First-principles data

Crystal	Symmetry	System	Method	Remark	Isotropic hyperfine parameter a for ²⁷Al [MHz]	²⁷Al dipolar hyperfine coupling b (A∥ = a_iso + 2b) [MHz]
alpha-aluminium oxide	R-3c	v_Al center, charge -2, spin 1/2, about C1 symmetry, nucleus: Al with 6 O at 1.83 to 1.95 Å, 1.87 Å from the atom with the most spin	DD-PBE0 on HSE06 geometries	the isotropic part lacks core polarization	-24.6	1.31